Simulation summary

Crystal; Symmetry; System; Functional; Remark; Result; measured
rubidium hexafluorobismuthate; R-3; -; r2SCAN+rVV10; -; me* 1.20 mₑ; -
IrZn2Ga; F-43m; -; DFT-PBE; -; volume per atom 14 Å3/atom; -
ThOs2Si2; I4/mmm; -; DFT-r2SCAN; -; formation energy -0.8 eV/atom; -
PbThTe3; Pnma; sodium substitutional on lead; r2SCAN+rVV10, against HSE06's band edges; -; "donor CTL below the CB minimum 1.68 eV; acceptor level position above Ev 0.06 eV; deepest defect energy level (above the VBM or below the CBM, whichever is closer) 0.06 eV"; -
HfAu; P4/nmm; -; DFT-PBE; -; volume per atom 20 Å3/atom; -
ScAlCO; P6_3mc; -; DFT-r2SCAN; -; "rigidity modulus 128 GPa; elastic modulus (E) 312 GPa"; -
HfO2: polar orthorhombic HfO2 with 1 O, 1 Y and 2 H added, and 1 Hf removed, in charge state +1, structure d39a9a; -; -; DFT-r2SCAN; -; E_rel (start = 0) -0.67 eV; -
PrCo2P2; I4/mmm; -; DFT-r2SCAN; 4f moments left out; magnetization M 0.3 μB per atom; -
CuI:Li (N_Li = 10^16 cm⁻³, T_growth = 150 °C, anion share = 0.8); -; -; HSE (33% exact exchange) defect energies in mass action; -; log10 of the hole concentration in cm⁻³ 19.97; -
Sr2MnFeO6; P4/mmm; -; DFT-r2SCAN; -; "density ρ 5.71 g/cm^3; formation energy with respect to competing phases 28 meV atom⁻¹; cohesive energy 5.28 eV/atom; density of states at the Fermi energy 0.06 per eV per atom"; -
Ca5Pt2Bi; I4/mcm; -; DFT-r2SCAN; -; magnetization M 0.0 μB per atom; -
cation-first junction between Al2Ga2AsSb3 and underlying GaIn3P2As2 held at +1% strain; -; -; HSE06 with PBE spin-orbit shift and PBE potential alignment; positive if it keeps its carrier in the second material; "valence-band lineup -0.464 eV; CBO 0.155 eV"; -
TiNF; I41md; -; r2SCAN+D4; -; formation energy -2.4 eV/atom; -
CsPd2PbSn; I4mm; -; DFT-PBE; -; volume per atom 31 Å3/atom; -
RaBeSe2; C2/c; (010) surface; r2SCAN+rVV10; -; surface formation energy 0.4 J m-2; -
BaSiO3; P212121; -; r2SCAN+U ΔSCF; -; "Stokes shift of the Eu²⁺ emission 1.12 eV; E_CBM − E(Eu²⁺ 5d) 0.75 eV"; -
Tm3Ni2In4; P-6; -; DFT-r2SCAN; -; volume per atom 21 Å3/atom; -
scheelite-type hafnium silicate; I4_1/a; -; DFT-r2SCAN; -; "density ρ 7.71 g/cm^3; cohesive energy 7.11 eV/atom"; density = 7.76 g/cm³ (scheelite type)
700 °C-annealed BAs with a BP content of 40% and beryllium doping of 10^18.85 cm⁻³ (growth conditions: 900 °C, anion share 0.5, 10^−1 bar hydrogen); -; -; VASP (PBEsol with hybrid band edges); in holes, at the solubility limit; log10 of the doping limit in cm⁻³ 18.78; -
CuBe2; Fd-3m; -; DFT-PBE; -; formation energy -0.1 eV/atom; -
WS2:Ta (N_Ta = 10^19 cm⁻³, T_growth = 900 °C, anion share = 0); -; -; VASP (PBEsol with hybrid band edges); in holes, at the solubility limit; log10 of the doping limit in cm⁻³ 19.92; -
Ba2CaTeO6; Fm-3m; -; r2SCAN+U, scaled to measurement; -; Mn²⁺ luminescence energy from r2SCAN+U 2.35 eV; -
(101) BaAuIn surface; Pnma; -; DFT-r2SCAN; -; surface formation energy 0.5 J m-2; -
Hf5Cd2Sn3B6; P3m1; -; DFT-r2SCAN; -; volume per atom 16 Å3/atom; -
Hg2Zr5N4; P-3m1; -; DFT-r2SCAN; -; "area-weighted mean surface energy from the Wulff construction 1.16 J m-2; Wulff area fraction of the main facet family 64 %; equilibrium morphology flatness 1.57; elongation of the crystal's equilibrium form 1; formation energy at a particle size of 5 nm -1.304 eV/atom"; -
Li3VS4; I-42m; -; r2SCAN+rVV10; -; "density ρ 2.06 g/cm^3; cohesive energy 3.99 eV/atom"; -
Sc2CBr2; R-3m; -; r2SCAN+rVV10; -; "interlayer slip barrier per unit area 0.93 meV/Å²; interlayer slip barrier (harder-to-shear interface if there are two) 0.93 meV/Å²"; -
(100) K4Zr6SbTe11 surface; Pm; -; DFT-r2SCAN; -; surface formation energy 0.3 J m-2; -
CsSrGe2; Pmmn; -; DFT-PBE; -; formation energy -0.4 eV/atom; -
Pb3Mg4TiO12; P1; -; r2SCAN+rVV10; -; formation energy -2.2 eV/atom; -
Ba3(O2)2I2; C2/c; -; r2SCAN+rVV10; -; magnetization M 0.0 μB per atom; -
Ti2MoPb2; P4/mmm; -; DFT-r2SCAN; -; "density ρ 9.40 g/cm^3; formation energy with respect to competing phases 42 meV atom⁻¹; cohesive energy 4.20 eV/atom; density of states at the Fermi energy 0.60 per eV per atom"; -